DFT results

- bare (010) surface of NiSi (space group Pnma, b < a and b < c), B atom (in B2H5; bonded to 3 H and B, and to Si and Ni of the surface) of reacted B2H6 (split into B2H5 (on Ni and Si) and H (on Si)), adsorbate coverage of 0.89 per nm²: RPBE ΔSCF on r²SCAN+rVV10 geometries (remark: its lab check passed, but had no case like this; the thin slab distorts; the surface is metastable, as it has a lower form; other products may be lower) binding energy of the B 1s photoemission line (zero at the Fermi level, calibrated using one measured line) 190.12 eV
- OH-terminated α-cristobalite SiO2(101) bearing 4.9 single Si–OH groups per square nanometer, B atom (in B2H5; bonded to 4 H and B) of the adsorbed product of the step O-H* + B2H6 → O-B2H5* + H2, adsorbate coverage of 0.61 per nm²: r²SCAN ΔSCF on r²SCAN+rVV10 geometries (remark: its lab check passed, but had no case like this; the product may have lower forms) B 1s core-electron binding energy (CEBE) from the adsorbate-free substrate's vacuum level on a scale anchored to one measured line 195.55 eV
- Ru(0001)-(2×2) with 0.25 ML of O in hcp sites, B atom (bonded to 3 C, and to O of the surface) of intact adsorbed BMe3, adsorbate coverage of 0.99 per nm²: PBEsol ΔSCF on r²SCAN+rVV10 geometries (remark: its lab check passed, but had no case like this) binding energy of the B 1s photoemission line (zero at the Fermi level, calibrated using one measured line) 188.36 eV
- pristine surface of amorphous InGaZnO4, B atom (bonded to 3 Cl, and to O of the surface) of intact adsorbed BCl3, adsorbate coverage of 0.86 per nm²: HSE06 ΔSCF on r²SCAN+rVV10 geometries (remark: its lab check passed, but had no case like this; one small patch, and a learned potential made the glass; partly dissociated, with a bond stretched by over 18%; at best metastable, as a reacted form is lower) B 1s core-electron binding energy (CEBE) from the adsorbate-free substrate's vacuum level on a scale anchored to one measured line 199.00 eV
- Mo(110), with half a layer of O in threefold hollows (2×1), B atom (bonded to 4 H and B; 2.5 Å above the adsorbate-free surface's top heavy atom) of intact adsorbed B2H6, coverage 0.89 per nm²: RPBE ΔSCF on r²SCAN+rVV10 geometries (remark: its lab check passed, but had no case like this; at best metastable, as a reacted form is lower) binding energy of the B 1s photoemission line (zero at the Fermi level, calibrated using one measured line) 190.12 eV
- H–Si(100)(2×1) with one Si–H bond per dimer atom, B atom (bonded to 4 H, and to Si of the surface) of intact adsorbed BH3, adsorbate coverage of 0.85 per nm²: PBEsol ΔSCF on r²SCAN+rVV10 geometries (remark: its lab check passed, but had no case like this) B 1s core-electron binding energy (CEBE) from the adsorbate-free substrate's vacuum level on a scale anchored to one measured line 193.14 eV
- amorphous Al2O3 with 7.2 OH per nm², B atom (bonded to 3 F, and to O of the surface) of intact adsorbed BF3, coverage 0.90 per nm²: r²SCAN ΔSCF on r²SCAN+rVV10 geometries (remark: its lab check passed, but had no case like this; one small patch, and a learned potential made the glass; the surface is metastable, as it has a lower form; a bond of the surface opens) B 1s core-electron binding energy (CEBE) from the adsorbate-free substrate's vacuum level on a scale anchored to one measured line 199.69 eV
- gaseous triisopropoxyborane (B(OiPr)3), B atom (bonded to 3 O), isolated, in vacuum: HSE06 ΔSCF on r²SCAN+rVV10 geometries vacuum-referenced B 1s core-level binding energy calibrated against one experimental peak 197.32 eV, B 1s binding energy shift relative to B bonded to 3 Cl in gas-phase BCl3 -2.66 eV
- clean Cu(111), B atom (bonded to 2 Cl, and to 2 Cu of the surface) of intact adsorbed BCl2, adsorbate coverage of 1.14 per nm²: r²SCAN ΔSCF on r²SCAN+rVV10 geometries (remark: its lab check passed, but had no case like this) binding energy of the B 1s photoemission line (zero at the Fermi level, calibrated using one measured line) 190.17 eV
- clean Ir(111), B atom (in BCl2; bonded to 2 Cl, and to 2 Ir of the surface) of the adsorbed product of the step BCl3 → BCl2* + Cl*, adsorbate coverage of 0.98 per nm²: PBEsol ΔSCF on r²SCAN+rVV10 geometries (remark: its lab check passed, but had no case like this; the product may have lower forms) binding energy of the B 1s photoemission line (zero at the Fermi level, calibrated using one measured line) 190.21 eV
- clean W(110), B atom (in BH2; bonded to 2 H, and to 4 W of the surface) of reacted B2H6 (split into BH3 (on W), BH2 (on W) and H (on W)), adsorbate coverage of 0.88 per nm²: PBEsol ΔSCF on r²SCAN+rVV10 geometries (remark: its lab check passed, but had no case like this; other products may be lower) binding energy of the B 1s photoemission line (zero at the Fermi level, calibrated using one measured line) 188.59 eV
- bare CoSi2(111), ending in a Si-Co-Si trilayer, B atom (in B2H5; bonded to 3 H and B, and to Si and Co of the surface) of reacted B2H6 (split into B2H5 (on Co and Si) and H (on Co)), coverage 0.91 per nm²: RPBE ΔSCF on r²SCAN+rVV10 geometries (remark: its lab check passed, but had no case like this; other products may be lower) binding energy of the B 1s photoemission line (zero at the Fermi level, calibrated using one measured line) 190.00 eV
- amorphous Si3N4 with areal densities of 4.3 × 10¹⁴ NH2/cm² and 4.3 × 10¹⁴ NH/cm², B atom (in B2H6; bonded to 3 H, and to N of the surface) of reacted B2H6 (rearranged), adsorbate coverage of 0.86 per nm²: HSE06 ΔSCF on r²SCAN+rVV10 geometries (remark: its lab check passed, but had no case like this; one small patch, and a learned potential made the glass; the surface is metastable, as it has a lower form; other products may be lower) B 1s core-electron binding energy (CEBE) from the adsorbate-free substrate's vacuum level on a scale anchored to one measured line 193.19 eV
- TiN(111), with a full layer of O in the places of the next N, and H on one O in three, B atom (bonded to 3 Cl, and to O of the surface) of intact adsorbed BCl3, coverage 1.08 per nm²: RPBE ΔSCF on r²SCAN+rVV10 geometries (remark: its lab check passed, but had no case like this; an idealized termination) binding energy of the B 1s photoemission line (zero at the Fermi level, calibrated using one measured line) 193.15 eV
- clean Rh(111), B atom (bonded to 3 H, and to 3 Rh of the surface) of intact adsorbed BH3, adsorbate coverage of 1.01 per nm²: PBEsol ΔSCF on r²SCAN+rVV10 geometries (remark: its lab check passed, but had no case like this) binding energy of the B 1s photoemission line (zero at the Fermi level, calibrated using one measured line) 189.08 eV
- Ge(100)-p(2×2) (clean, buckled dimers), B atom (in B2H6; bonded to 3 H, and to Ge of the surface) of reacted B2H6 (rearranged), adsorbate coverage of 0.78 per nm²: r²SCAN ΔSCF on r²SCAN+rVV10 geometries (remark: its lab check passed, but had no case like this; other products may be lower) B 1s core-electron binding energy (CEBE) from the adsorbate-free substrate's vacuum level on a scale anchored to one measured line 193.12 eV
- clean RuAl(110) slab, B atom (bonded to 3 H, and to 2 Ru and Al of the surface) of intact adsorbed BH3, adsorbate coverage of 1.00 per nm²: RPBE ΔSCF on r²SCAN+rVV10 geometries (remark: its lab check passed, but had no case like this; partly dissociated, with a bond stretched by over 18%) binding energy of the B 1s photoemission line (zero at the Fermi level, calibrated using one measured line) 189.19 eV